Calculated properties

compound	symmetry	case	method	remark	surface energy per unit area [J m⁻²]	experiment
NiK2As2	Cmcm	(110) surface plane, no spin	r2SCAN+rVV10	-	0.38	-
YNiSb	F-43m	(110) surface, no spin	DFT (r2SCAN)	-	1.36	-
β-CaB4O7	-	(210) surface plane	DFT (r2SCAN)	-	1.21	-
8H-SiC	P63mc	(10-10) surface	DFT (r2SCAN)	-	3.79	SiC (phase not stated): mean surface energy = 2.8 J/m² (ceramic)
Fe5Si3	I4/mcm	(100) surface plane	DFT (PBEsol)	-	2.73	-
InHgSbTe	R3m	(0001) surface plane	r2SCAN+rVV10	-	0.16	-
rock-salt LiF	-	(100) surface plane	DFT (r2SCAN)	-	0.43	surface energy = 0.34 J/m² (single crystal, (100) face, low temperature, cleavage)
MoLaN3	Cm	(110) surface plane	DFT (r2SCAN)	may be polar	1.20	-
Sr2Ge3O8	C2/m	(021) surface plane	DFT (r2SCAN)	-	0.74	-
Fe6Ca2O11	R-3m	(0001) surface plane	DFT (r2SCAN)	-	0.78	-
PdV4	I4/m	(120) surface plane	r2SCAN+rVV10	-	2.94	-
LiSi2N3	Cc	(11-2) surface	DFT (r2SCAN)	-	2.38	-
Sn3AlMn8Nb4	Pm-3m	(310) surface plane	r2SCAN+rVV10	-	1.89	-
AlFe2B2	Cmmm	(041) surface plane	DFT (PBEsol)	-	2.18	-
MgCN2	C2/m	(010) surface	r2SCAN+rVV10	-	0.65	-
K3SbSe4	R3c	(11-20) surface	r2SCAN+rVV10	-	0.32	-